Computed values

## gaseous MnCp(CO)2(PF3)⁺, doublet, cation of: dicarbonyl(cyclopentadienyl)(trifluorophosphine)manganese
ωB97X-D3(BJ) results
minimum Mn–C distance between central atom and ligand: 1.893 Å
longest Mn–C distance from the central atom to a ligand: 2.162 Å
R_Mn–P: 2.181 Å
∠C–Mn–C: 102 degrees
∠C–Mn–Cp: 125 degrees
angle subtended at Mn by C and P: 88 degrees